Computed values

According to ωB97M-V//ωB97X-D3(BJ), H atom elimination upon electron attachment to isolated SnH2(PH3) yielding SnH(PH3)⁻ as fragments held weakly together (remark: not checked against measurements; a ground state's spin is unsure) has a reaction threshold energy from thermochemistry at 0 K of 1.95 eV. According to PBE0-D3(BJ)//ωB97X-D3(BJ), the gas-phase dissociative electron attachment e⁻ + ZrCl4(PMe3) → ZrCl3(PMe3)⁻ + Cl (remark: not checked against measurements) has a reaction threshold energy from thermochemistry at 0 K of 3.57 eV.